Within LDA on r²SCAN+rVV10 geometries, a shorted capacitor of tetragonal (P4mm) BaTiO3 (001) between TiC(001) electrodes (17 cation planes thick, ending in BaO, rock-salt TiC strained to fit the film, abrupt single-domain model) (remark: not checked against measurements; the electrode is strained by up to 8.2%; carriers spilled into the film in r2SCAN+rVV10, so barriers and fields reflect a pinned band edge, not the interface) is found to have an electric field across the film thickness (negative when opposing the polarisation) of 0.6 MV/cm.
the elementary step CH3CH(CH3)OH* → CH3C(CH3)OH* + H* on EtCp-covered Ru(0001) (1.9 EtCp nm⁻²) (cell cross-section 1.59 nm^2) was studied in rev-vdW-DF2 (remark: this method missed its lab check on clean surfaces' barriers), where its activation energy from the adsorbed reactant equals 1.04 eV.